Computed values

trigonal Sc3RuGa3Ge2 in #157 by PBEsol => D(E) averaged from about 0.4 eV below to about 0.4 eV above E_F 0.328 states/eV per atom
LiSbS in P21/m, (010) surface, 19.6 Å film by r2SCAN => work function Φ 4.30 eV
tetragonal LiCu2TaSe4 in #111, As_Se, 1 in 16 by mBEEF (remark: doubtful: it includes the strain energy of another functional's geometry) => substitutional energy 1.95 eV
rhombohedral TiNiAl5 in #160, Hf_Ti, 1 in 4 by r²SCAN+SOC => D(E) averaged from about 0.4 eV below to about 0.4 eV above E_F 0.481 states/eV per atom
triclinic In4Ga2N5As in #1, neutral Ga_In (site 1 of 4), 24-atom cell, from the pure elements by r2SCAN => formation energy E_f -0.78 eV
Zr4NiP in P4/mcc by r2SCAN => cell parameter a 6.450 Å, unit-cell parameter c 5.350 Å
tetragonal LaAu5Ga2Sn in #123, neutral V_Sn, 36-atom cell by r2SCAN => mean radial shift ⟨Δr⟩ of the defect's first neighbours (negative if inward) -0.114 Å, largest atomic shift in the host crystal 0.162 Å
monoclinic ordered Hf0.2Zr0.8C in #12, W_Zr (site 1 of 2), 1 in 12 by r²SCAN+SOC => D(E) averaged from about 0.4 eV below to about 0.4 eV above E_F 0.180 states/eV per atom